With HLE17, we obtain for oxammite (C2H10N2O5) (ε_biax = +1.6% in the (100) plane) a calculated bandgap of 4.15 eV.

Calculations on Sn3PtS7Te in R3m (+1% uniaxial strain along [0001]) with DFT (PBEsol) yield a calculated bandgap of 0.36 eV.

Calculations on tetragonal ScHfBi in I4/mmm, No. 139 with MS2 yield a calculated bandgap of 0.00 eV.

With DFT-LDA, we obtain for cubic Pd6Mg2B in Fm-3m, No. 225 a calculated bandgap of 0.00 eV.

With M06-SX, we obtain for TaAu2Cu in P4/mmm a calculated bandgap of 0.00 eV.

Calculations on rhombohedral Ge7Si6C3 in R3m, No. 160 with DFT (PBEsol) yield a calculated bandgap of 0.00 eV.

With DFT (PBEsol), we obtain for BaCuTiH6 in F-43m (-0.5% uniaxial strain along [111]) a calculated bandgap of 0.00 eV.

Calculations on trigonal Ir5NiCu4 in P3m1, No. 156 with HSEsol yield a calculated bandgap of 0.00 eV.